Formula & Space group & Case & Theory & Remark & Formation energy E$_{f}$ [eV] \\
\hline
lithium calcium uranium fluoride LiCaUF8 & I-4 & H_i× defect, 33-atom simulation cell, with respect to the elemental phases & BEEF-vdW & doubtful: it includes the strain energy of another functional's geometry & -0.47 \\
Mg$_{3}$Ru & #139 & neutral ruthenium vacancy (VRu), Ru-rich case, periodic cell with 32 atoms & r2SCAN & - & 0.43 \\
Rh$_{2}$CoAl$_{3}$ & #123 & neutral rhodium-on-cobalt antisite (RhCo), 24-atom supercell, elemental reference states & HSE06 & doubtful: it includes the strain energy of another functional's geometry & -1.70 \\
PtSeTe & #156 & neutral tellurium vacancy (VTe) (site 1 of 5), 45-atom supercell, elemental reference states & HSE06+D3(BJ) & doubtful: it includes the strain energy of another functional's geometry & 2.46 \\
Ti6ZnBi & P-6m2 & neutral Ti vacancy (site 1 of 2), 24-atom cell, from the pure elements & HSE06 & doubtful: it includes the strain energy of another functional's geometry & 1.41 \\
MgCu$_{3}$Zn$_{9}$ & #2 & neutral zinc vacancy (VZn) (14-fold site), 26-atom supercell, elemental reference states & HSE06 & doubtful: it includes the strain energy of another functional's geometry & 0.34 \\
Hf$_{2}$TaSe$_{4}$Te$_{2}$ & #156 & neutral selenium vacancy (VSe) (site 2 of 4), 36-atom supercell, elemental reference states & HSE06+D3(BJ) & doubtful: it includes the strain energy of another functional's geometry & 4.64 \\
Pt$_{3}$In$_{8}$Ga & #221 & neutral indium-on-platinum antisite (InPt), 24-atom supercell, elemental reference states & LDA & doubtful: it includes the strain energy of another functional's geometry & 1.63 \\
Ga5Al2As6Sb & R3m & neutral Sb interstitial, 42-atom cell, from the pure elements & PBEsol+D3(BJ) & doubtful: it includes the strain energy of another functional's geometry & 3.04 \\
In5N2PAs2 & Imm2 & neutral N vacancy, 30-atom cell, from the pure elements & vdW-DF2 & doubtful: it includes the strain energy of another functional's geometry & 0.50 \\
In7GaSe4S4 & P1 & neutral In vacancy (site 3 of 7), 32-atom cell, from the pure elements & rVV10 & doubtful & 2.29 \\
Cd2Zn2Se3Te & Pm & neutral Te-on-Zn antisite (site 2 of 4), 32-atom cell, from the pure elements & vdW-DF-C09 & doubtful: it includes the strain energy of another functional's geometry & 2.82 \\
Ga6Al2As3Sb5 & Pm & neutral Sb-on-Al antisite (next to 3 As and 1 Sb), 32-atom cell, from the pure elements & HSE06 & doubtful: it includes the strain energy of another functional's geometry & 2.66 \\
Ga$_{7}$AlP$_{7}$As & #8 & neutral phosphorus vacancy (VP) (site 5 of 7), 32-atom supercell, elemental reference states & HSE06 & doubtful: it includes the strain energy of another functional's geometry & 3.59 \\
Ba$_{2}$Pd$_{6}$SiP & #166 & neutral native phosphorus interstitial ($\mathrm{P_{i}}$), 30-atom supercell, elemental reference states & PET-MAD-S 1.6 (machine-learned potential) & - & 0.32 \\
Nb$_{3}$Mo$_{4}$ & #160 & neutral molybdenum vacancy (VMo) (next to 7 Mo and 7 Nb), Mo-rich case, periodic cell with 28 atoms & AM05 & doubtful: it includes the strain energy of another functional's geometry & 4.75 \\
MgCdZnO$_{3}$ & #10 & neutral oxygen vacancy (VO) (next to 2 Cd and 4 Mg), 24-atom supercell, elemental reference states & LDA & doubtful: it includes the strain energy of another functional's geometry & 4.61 \\
AuAgIn$_{4}$ & #123 & neutral gold vacancy (VAu), 24-atom supercell, elemental reference states & PET-MAD-S 1.6 (machine-learned potential) & - & 1.12 \\
CdSe & #160 & neutral cadmium vacancy (VCd) (site 3 of 3), Se-rich case, periodic cell with 24 atoms & r2SCAN-L & doubtful: it includes the strain energy of another functional's geometry & 2.05 \\
PtNiCu$_{2}$ & #139 & neutral copper vacancy (VCu), 32-atom supercell, elemental reference states & PET-OMat-S (machine-learned potential) & - & 1.37 \\
LaNbO$_{4}$ & #13 & neutral interstitial copper atom ($\mathrm{Cu_{i}}$), 24-atom supercell, elemental reference states & PET-OMat-S (machine-learned potential) & - & 2.88 \\
Ga$_{3}$Al$_{5}$As$_{8}$ & #6 & neutral aluminum vacancy (VAl) (site 3 of 5), 32-atom supercell, elemental reference states & r2SCAN & - & 4.38 \\
Ru$_{2}$O$_{5}$ & #12 & neutral oxygen vacancy (VO) (site 2 of 3), O-rich case, periodic cell with 28 atoms & r2SCAN & - & 2.90 \\
Au$_{2}$In$_{6}$Sn & #164 & neutral gold vacancy (VAu), 36-atom supercell, elemental reference states & PBEsol & - & 1.26 \\